| Formula | Case | Theory | Remark | log10 of the uptake rate ratio of W(110) to HfO<sub>2</sub> at 250 °C | log10 of the uptake rate ratio of W(110) to HfO<sub>2</sub> at 400 °C |
|---|---|---|---|---|---|
| clean W(110) surface versus an a-HfO<sub>2</sub> surface with 6.7 OH groups per nm² | initial uptake of MoO2Cl2 after the inhibitor acetylacetone (enol) (100 Pa; a full layer wherever it stays), 10 Pa precursor partial pressure | transition-state theory on r2SCAN+rVV10 (no better than guessing on published processes) | this method missed its lab check on sticking probabilities; first steps on ideal surfaces, not a film's selectivity; one patch of a glass that a learned potential made; this approach missed its lab check on selectivity; uptake on HfO2 is rough; uptake on W(110) is rough | 3.5 | 2.8 |